Calculated properties

With RPBE//rev-vdW-DF2, we obtain for the reaction H2* → 2 H* on Ru(0001) precovered with 0.6 cymene per nm² (1.59 nm² cell, cymene: p-cymene) an activation energy from the adsorbed reactant of 0.03 eV, a reverse activation barrier from the separately adsorbed products of 0.60 eV and an ETS − E(gas-phase reactant) of -0.21 eV.
With rev-vdW-DF2, we obtain for the elementary step MoOCl2* + * → MoCl2* + O* on Mo(111) (remark: this method missed its lab check) an activation energy from the adsorbed reactant of 0.66 eV.
With rev-vdW-DF2, we obtain for the reaction CH2CHC* → CHCHC* + H* on Rh(111) (remark: this method missed its lab check) an activation energy from the adsorbed reactant of 0.55 eV.